Compound & System & Functional & Remark & d$_{min}$(Al–Ru) [Å] & d$_{max}$(Al–Ru) [Å] & Lower end of the Al–Al bond-length range [Å] & Maximum bond distance r$_{max}$(Al–Al) [Å] & Distance from surface Al to the bonded S atom of the adsorbate [Å] \\
\hline
bare RuAl (110) substrate & surface Al atom (bonded to 6 Ru and 3 Al, and to S of the adsorbate; level with the adsorbate-free surface's top heavy atom) beside reacted COS (split into CO (on Ru) and S (on Al and Ru)), adsorbed at an areal density of 1.00/nm² & r2SCAN+rVV10 & other products may be lower & 2.53 & 2.70 & 2.91 & 3.01 & 2.38 \\